Calculated properties

clean Si(001)-2×1, band of the antisymmetric Si-Cl stretch of Cl bonded to Si (2 modes per cell) at the reacting site after the step SiHCl3(g) → SiCl3* + H* (at the two atoms of one dimer (bare Si and bare Si)), 2.4 nm² cell by r2SCAN+rVV10 (remark: not checked against measurements; this method's intensities are noisy on Si and Ge, and weak ones by twofold or more; the product may have lower forms) → integrated IR absorption intensity per cell, polarised along the surface normal 48 km/mol
α-cristobalite SiO₂(101) surface with 4.9 single silanol groups per nm², band of the Si-O stretch of OH bonded to In and Si (mixed with the motion of the slab's own bonds; one mode per cell) at the reacting site after the step O-H* + InMe3 → O-InMe2* + CH4, cell area 1.6 nm² by GGA-PBEsol (remark: not checked against measurements; the product may have lower forms) → integrated IR absorption intensity per cell, polarised along the surface normal 55 km/mol